When the (010) surface of NbVC (C2/m) (7.5 Å film) is calculated with HISS, the theoretical band gap is 0.00 eV.